Simulation summary

D019 ZrNi3 (P63/mmc) was studied in GGA-PBEsol, where its phonon-limited in-plane resistivity ρ$_{ab}$ at 300 K equals 24.97 μΩ·cm, its c-axis electron-phonon resistivity at 300 K equals 15.55 μΩ·cm, its electron-phonon interaction constant lambda equals 0.144 and its electron mean free path (EMFP) at 300 K equals 40.78 nm.
hcp Mg (P6$_3$/mmc) was studied in GGA-PBEsol, where its phonon-limited in-plane resistivity ρ$_{ab}$ at 300 K equals 3.992 μΩ·cm, its c-axis electron-phonon resistivity at 300 K equals 3.335 μΩ·cm, its electron-phonon interaction constant lambda equals 0.239 and its electron mean free path (EMFP) at 300 K equals 26.32 nm. In experiments on Mg (P63/mmc), the resistivity is 4.5 μΩ cm (hexagonal, single crystal, in the basal plane, 298 K), the resistivity is 3.8 μΩ cm (single crystal, along c, 293 K) and the electron–phonon coupling constant is 0.35 (recommended thermodynamic lambda).
Within GGA-PBEsol, HfWN2 (P-6m2) (remark: doubtful) is found to have a phonon-limited in-plane resistivity ρ$_{ab}$ at 300 K of 24.17 μΩ·cm, a c-axis electron-phonon resistivity at 300 K of 233.2 μΩ·cm, an electron-phonon interaction constant lambda of 0.147 and an electron mean free path (EMFP) at 300 K of 13.45 nm.
Nb2CGa MAX phase (P63/mmc) was studied in GGA-PBEsol, where its phonon-limited in-plane resistivity ρ$_{ab}$ at 300 K equals 16.87 μΩ·cm, its c-axis electron-phonon resistivity at 300 K equals 42.05 μΩ·cm, its electron-phonon interaction constant lambda equals 0.381 and its electron mean free path (EMFP) at 300 K equals 6.761 nm.